With rev-vdW-DF2, we obtain for CH3Cl adsorbed on Si-terminated NiSi2(111) a r_max(C–H), adsorbate-internal bonds of 1.10 Å and an adsorbate C–Cl bond length of 1.80 Å.
Calculations on Al on C's site in C [Fd-3m] (charge 0, spin 1/2, about C3v symmetry, nucleus: Al with 4 C at 1.77 to 1.84 Å, part of the defect, 1.84 Å from the atom with the most spin) with HSE06 yield a ²⁷Al CQ of 22.4 MHz, a η of 0.00, an integrated spin magnetization in the atom's Voronoi volume of 0.063 electrons, a Ns↑ − Ns↓ in the atom's PAW sphere of -0.003 electrons, a l = 1 component of the spin population in the atom's PAW sphere of 0.057 electrons and a d-orbital spin population in the atom's PAW sphere of 0.026 electrons.
With RPBE//rev-vdW-DF2, we obtain for N$_{2}$H$_{4}$* → 2 NH$_{2}$* on acac-precovered Rh(111) (1.9 acac/nm²) (1.57 nm² cell, acac: acetylacetonate) (remark: the clean surface's cell may differ in width) a difference in gas-referenced transition-state energy between the covered and clean surfaces (covered − clean) of 0.21 eV.
With LAK on r²SCAN geometries, we obtain for an O atom (bonded to 2 In, 1 Ga and 1 Zn; 2.57 Å from the defect) at interstitial H (charge -1; as a hydroxyl; nearest metals Ga at 2.4 Å, Zn at 2.5 Å, Zn at 2.5 Å, Zn at 2.7 Å and Ga at 2.7 Å) in amorphous phase of In-Ga-Zn-O with 1:3:2 cation stoichiometry (remark: such values missed their lab check; a learned potential made the glass; metals trap two of the electrons, and in HSE06 such forms are almost never as stable as charge +1; includes a lasting rearrangement of the glass) a C_Q (e²qQ/h) of ¹⁷O of -4.00 MHz.
Calculations on the gas-phase electron-impact dissociative ionization e + YCl2I → YClI⁺ + Cl + 2e with PBE0-D3(BJ)//ωB97X-D3(BJ) (remark: not checked against measurements) yield a 0 K thermochemical limit for the reaction of 11.75 eV.
With r2SCAN, we obtain for a Zn atom (bonded to 4 O; 2.21 Å from the defect) at an O vacancy (charge +2; the missing O was bonded to 1 In and 2 Zn; nearest metals Zn at 2.2 Å, In at 2.4 Å, Zn at 3.0 Å, Ga at 3.1 Å and Ga at 3.2 Å) in reduced-density amorphous InGaZnO4 (ρ = 5.24 g cm⁻³) (remark: not checked against measurements; a learned potential made the glass; without the cell's charged background, about 0.2 eV higher per unit of positive charge; with the core hole its sign may differ) a ΔEB(Zn 1s, initial state) with respect to the pristine-film Zn average of 0.78 eV and an initial-state Zn 1s core-level shift (CLS) from the same atom's binding energy in the pristine structure of 0.72 eV.
With r²SCAN-D4/SMD//B3LYP-D4 with 12 explicit outer waters, we obtain for the aqueous complexation reaction [FeCl(H2O)5]⁺ + Cl⁻ = [FeCl2(H2O)4]⁰ + H2O (remark: the same calculation in ωB97M-V/SMD missed its lab check; the method's mean absolute error on like measurements is 1.9 log units) a log stability constant (log₁₀ K) at 25 °C of 0.6.
With PBEsol, we obtain for the antipolar Pbca phase of Hf0.5Zr0.5O2 with Gd substituted on 6.25% of the cation sites and 1.56% of the O sites vacant for charge compensation (polar-phase (111) in-plane lattice, ε∥ = -1%, this phase in its lowest-energy epitaxial orientation, single quasirandom Hf15Zr15Gd2O63 supercell) (remark: not checked against measurements) a min(apc, bpc, cpc) of 5.011 Å, an intermediate-length cell edge in the pseudocubic setting of 5.072 Å and a length of the longest pseudocubic cell edge of 5.231 Å.
With PBE0-D3(BJ)//ωB97X-D3(BJ), we obtain for the gas-phase dissociative electron attachment e⁻ + BMe2Et → BMe2 + C2H5⁻ (remark: not checked against measurements) a 0 K thermochemical limit for the reaction of 4.48 eV.
Calculations on gaseous TiF3Cl⁻ (doublet, anion of: chlorotrifluorotitanium) with ωB97X-D3(BJ) yield a zero-point energy of 0.180 eV, a lowest harmonic frequency of 94 cm^-1 and a highest vibrational frequency in the harmonic approximation of 639 cm^-1.
Calculations on Ta–O bond scission in aqueous TaO(OH)2-OTaO(OH)2, a molecular model of Ta2O5, by H2O with the aid of NH3 (3 additional explicit water molecules, 1 M etchant, hydrolysis) with B3LYP-D4/C-PCM (remark: this method missed its lab check; rough, as its top isn't a saddle; the metal has fewer neighbors than in many solids, so may react far more easily than its film; the metal may hold too few waters; ωB97M-V's barriers on metals are below measured ones; forms with a further bridge, which can be much lower, were left out) yield a ΔG at 25 °C from the lower to the upper of the two points defining the ωB97M-V barrier of 50.9 kJ mol⁻¹.
With HSE06, we obtain for interstitial O in amorphous In-Ga oxide (In:Ga = 1:2) (at a site where it rests at charge 0 as a peroxide ion, with O bonded to Ga at 1.91 Å, Ga at 1.94 Å, and O bonded to Ga at 1.99 Å, Ga at 2.03 Å) (remark: a learned potential made the glass; not checked against measurements, and a related check on crystals missed; the RPA puts such levels lower in energy; one site in one model) a (0/-2) transition level below the conduction band of 1.00 eV.
Calculations on the coherent twin boundary with (111) as the twin plane in cubic AuCu3 [Pm-3m] (biaxially stretched by 2% in the plane) with RPBE on r²SCAN geometries (remark: not checked against measurements) yield a fault energy per unit area of 32.8 mJ/m².
With r²SCAN + Boltzmann transport with a constant mean free path, we obtain for Li [Im-3m] (r2SCAN structure) (remark: this method missed its lab check) a weak-field ordinary Hall coefficient at 295 K of -1.31 ×10⁻¹⁰ m³/C.
Calculations on the reaction AlEt3 → AlEt2* + Et* (AlEt3 = triethylaluminium) at a full inhibitor layer of (dimethylamino)trimethylsilane (bound by SiMe3(NMe2) → SiC5H14N* + ½ H2; 2.0 per nm²), less one molecule per cell, on bare Mo(110) (1.54 nm² cell) with optB88-vdW//r²SCAN+rVV10 (remark: not checked against measurements) yield an ETS − E(separated reactants) of -2.05 eV, an activation barrier from the adsorbed state of 0.26 eV, a TS energy on the inhibited surface relative to that on the uninhibited surface, each at its best site of 0.02 eV and a reaction energy with the products still adsorbed, referenced to the separated reactants of -2.59 eV.
Calculations on Au_6/O-TiN(111) (full O layer on the next N sites) (minimum-energy configuration found, non-reacted with the surface) with PBEsol (remark: the same calculation in r2SCAN+rVV10 missed its lab check; a larger cell may hold a lower, longer shape; rests on an intact structure that is metastable against reacting with the surface; an idealized termination) yield an Eb = [n E_adatom/slab − E_cluster/slab − (n − 1) E_slab]/n of 1.82 eV, a single-atom removal energy, referenced to an isolated adatom on the surface of 2.15 eV, a dissociation energy into adsorbed 4-atom and 2-atom clusters of 2.40 eV and a dissociation energy into adsorbed 3-atom and 3-atom clusters of 1.97 eV.